DFT results

PET-OMat-S (machine-learned potential) gives CoNiAgSb4 (C2/m) (biaxially strained by +1% in the (010) plane, cell otherwise fixed) an E(ε) − E(0) of 2.338 meV atom⁻¹ and an avg. in-plane stress (+ = tension) of 1.733 GPa. PET-OMat-S (machine-learned potential) predicts that Ta3Mo5 (Imm2) (+1% biaxial strain in the (100) plane) has an E(ε) − E(0) of 4.126 meV atom⁻¹ and an avg. in-plane stress (+ = tension) of 3.950 GPa. PBEsol gives CuAg3V4O12 (Immm) (under biaxial strain of -1.5% in the (001) plane) an E(ε) − E(0) of 6.439 meV atom⁻¹ and an avg. in-plane stress (+ = tension) of -6.641 GPa. PBEsol gives titanium orthosilicate (I4_1/a) ([110] axis strained uniaxially by +3%) an E(ε) − E(0) of 6.142 meV atom⁻¹ and a uniaxial tensile stress (negative in compression) of 7.510 GPa.